First-principles data

According to r2SCAN meta-GGA, rhombohedral Hf₂Co₃Zn (space group R3̄m) has a nearest neighbours (Co–Co) of 2.44 Å, a nearest neighbours (Co–Zn) of 2.51 Å and a nearest neighbours (Hf–Co) of 2.85 Å.

At the r2SCAN meta-GGA level, Mg6ZnIn12 (space group R-3) shows a nearest neighbours (Mg–Zn) of 3.00 Å, a nearest neighbours (Mg–In) of 3.04 Å and a nearest neighbours (Zn–In) of 3.04 Å.

At the r2SCAN meta-GGA level, Mg3TaPd12 (space group P4/mmm) shows a nearest neighbours (Pd–Pd) of 2.74 Å, a nearest neighbours (Ta–Pd) of 2.74 Å and a nearest neighbours (Mg–Pd) of 2.76 Å.

According to r2SCAN meta-GGA, avogadrite (KBF₄) has a nearest neighbours (B–F) of 1.39 Å and a nearest neighbours (K–F) of 2.72 Å.

According to r2SCAN+U, Li3Ni2(CO3)4 (space group P1) has a nearest neighbours (C–O) of 1.25 Å, a nearest neighbours (Ni–O) of 1.89 Å and a nearest neighbours (Li–O) of 1.90 Å.

According to r2SCAN+rVV10, monoclinic LiYI₄ (space group C2/m) has a nearest neighbours (Li–I) of 2.98 Å and a nearest neighbours (Y–I) of 2.98 Å.

According to r2SCAN meta-GGA, tetragonal LaCo₂Al₂B (space group P4/mmm) has a nearest neighbours (Co–B) of 2.00 Å, a nearest neighbours (Co–Al) of 2.43 Å and a nearest neighbours (La–B) of 2.87 Å.

According to r2SCAN meta-GGA, tetragonal CaFeRuP₂ (space group I4̄m2) has a nearest neighbours (Fe–P) of 2.26 Å, a nearest neighbours (Ru–P) of 2.26 Å and a nearest neighbours (Ca–P) of 3.10 Å.

At the r2SCAN meta-GGA level, monoclinic Ca₂Pd₂Ga₃ (space group C2/m) shows a nearest neighbours (Pd–Ga) of 2.54 Å and a nearest neighbours (Ca–Pd) of 2.91 Å.

According to r2SCAN meta-GGA, orthorhombic Hf₃NiIr₂Zn₂Al (space group Amm2) has a nearest neighbours (Ni–Al) of 2.40 Å, a nearest neighbours (Ni–Zn) of 2.48 Å, a nearest neighbours (Ir–Al) of 2.69 Å and a nearest neighbours (Hf–Ir) of 2.74 Å.

At the r2SCAN+rVV10 level, monoclinic K₂Ba₃I₈ (space group C2/m) shows a nearest neighbours (Ba–I) of 3.39 Å and a nearest neighbours (K–I) of 3.51 Å.

At the r2SCAN+rVV10 level, tetragonal Rb₅Te₃ (space group I4/m) shows a nearest neighbours (Te–Te) of 2.81 Å, a nearest neighbours (Rb–Rb) of 3.31 Å and a nearest neighbours (Rb–Te) of 3.55 Å.